{"formula": "W", "sg": "I4/mmm", "xc": "PBE", "density [g/cm³]": 18.47, "mean distance to the nearest neighbour [Å]": 2.690, "lattice constant a [Å]": 2.690, "lattice constant c [Å]": 4.568, "mean distance from the W site to its 12 nearest neighbours [Å]": 2.878, "experimental value": "W (cubic, Im-3m): density = 19.3 g/cm³"}
{"formula": "hexagonal SnMoSe4", "sg": "P-6m2, hexagonal", "xc": "rev-vdW-DF2", "volume [Å³/atom]": 23.0}
{"formula": "hexagonal TaMo2B6", "sg": "P6/mmm, hexagonal", "xc": "PBEsol", "lattice constant a [Å]": 3.057, "lattice constant c [Å]": 9.752, "density [g/cm³]": 9.207, "mean distance to the nearest neighbour [Å]": 1.975, "shortest distance from B to its first shell of neighbours [Å]": 1.765, "longest distance from B to its first shell of neighbours [Å]": 1.765}
{"formula": "trigonal CuCdO2", "sg": "P3m1, trigonal", "case": "lattice parameters set to CuZnO2 values", "xc": "PBEsol", "density of states within about 0.2 eV of the Fermi level [states/eV per atom]": 0.749, "mean Fermi velocity [10⁵ m/s]": 1.774}
{"formula": "ScZnAlC2", "sg": "P-4m2", "xc": "PBEsol", "lattice constant a [Å]": 3.655, "lattice constant c [Å]": 4.944, "density [g/cm³]": 4.057, "mean distance to the nearest neighbour [Å]": 2.201, "shortest distance from Al to its first shell of neighbours [Å]": 2.215, "longest distance from Al to its first shell of neighbours [Å]": 2.472}
{"formula": "monoclinic HZO", "sg": "Pc, monoclinic", "case": "+2.25% strain applied along the [001] axis", "xc": "optB88-vdW", "remark": "doubtful", "hole mass (harmonic mean over directions) [m_e]": 2.377}
{"formula": "trigonal CdMnTe2", "sg": "P3m1, trigonal", "case": "under 1.5 GPa", "xc": "revPBE+U", "net moment [μB/atom]": 1.25}
{"formula": "Cu2As2O7", "sg": "C2/m", "xc": "PBEsol", "remark": "not the ground state", "lattice constant a [Å]": 7.281, "lattice constant b [Å]": 8.229, "lattice constant c [Å]": 4.917, "density [g/cm³]": 4.727, "mean distance to the nearest neighbour [Å]": 1.731, "β of the conventional cell [°]": 111.9, "experimental value": "Cu2As2O7 (monoclinic): density = 4.67 g/cm³"}
{"formula": "Cr2AlVSe6", "sg": "R3", "xc": "PBE", "net moment [μB/atom]": 0.80}
{"formula": "HfZr2TiO8", "sg": "C222", "xc": "HSEsol", "theoretical band gap [eV]": 4.56}
{"formula": "tetragonal EuRu2Ge2", "sg": "I4/mmm, tetragonal", "xc": "PBE", "net moment [μB/atom]": 1.37}
{"formula": "cubic Cr2CoGa", "sg": "Fm-3m, cubic", "xc": "PBE", "remark": "doubtful", "net moment [μB/atom]": 1.44}
{"formula": "cubic cobalt chromite", "sg": "F-43m, cubic", "xc": "PBE", "largest spin moment on one atom [μB]": 2.817}
{"formula": "VMnO3", "sg": "R32", "xc": "PBEsol", "volume [Å³/atom]": 10.1}
{"formula": "CdZn3O4", "sg": "P3m1", "case": "-0.75% biaxial strain in the (0001) plane", "xc": "PBEsol", "lattice constant a [Å]": 3.269, "lattice constant c [Å]": 10.96, "density [g/cm³]": 6.098, "mean distance to the nearest neighbour [Å]": 1.981, "shortest distance from Cd to its first shell of neighbours [Å]": 2.145, "longest distance from Cd to its first shell of neighbours [Å]": 2.193}
{"formula": "hexagonal MgZrIr6Si4", "sg": "P6/mmm, hexagonal", "xc": "PET-OMat-S (machine-learned potential)", "volume [Å³/atom]": 16.0}
{"formula": "LaCuOS", "sg": "P4/nmm", "xc": "PBE", "remark": "without LO-TO splitting", "top optical phonon [cm-1]": 450}
{"formula": "rhombohedral Ca6ZnCoTi2O12", "sg": "R32, rhombohedral", "xc": "PBEsol", "net moment [μB/atom]": 0.14}
{"formula": "Cd2Zn2S3Se", "sg": "P3m1", "case": "+3.6% uniaxial strain along [1-100]", "xc": "r2SCAN", "theoretical smallest direct gap [eV]": 1.146}
{"formula": "HfZrTi2O8", "sg": "P2", "case": "+0.5% uniaxial strain along [010]", "xc": "PBEsol", "hole mass (harmonic mean over directions) [m_e]": 1.570, "energy relative to the unstrained cell [meV/atom]": 0.089, "uniaxial stress, positive in tension [GPa]": 0.701}
{"formula": "tetragonal SrSnF4", "sg": "P4/nmm, tetragonal", "xc": "rev-vdW-DF2", "volume [Å³/atom]": 15.9}
{"formula": "MoCo3", "sg": "Pm-3m", "xc": "PBEsol", "density of states within about 0.2 eV of the Fermi level [states/eV per atom]": 0.856, "mean Fermi velocity [10⁵ m/s]": 2.390, "spin polarisation near the Fermi level [%]": -4.15, "shear modulus (Hill average) [GPa]": 157.1, "Young's modulus (Hill average) [GPa]": 398.8, "elastic constant C11 [GPa]": 444.9}
{"formula": "Ga5P4As", "sg": "I-4", "xc": "PBE+D3", "hole mass (harmonic mean over directions) [m_e]": 0.173}
{"formula": "SnC", "sg": "P63mc", "xc": "r2SCAN", "lattice constant a [Å]": 3.569, "lattice constant c [Å]": 11.67, "density [g/cm³]": 6.746, "mean distance to the nearest neighbour [Å]": 2.185, "shortest distance from Sn to its first shell of neighbours [Å]": 2.184, "longest distance from Sn to its first shell of neighbours [Å]": 2.192}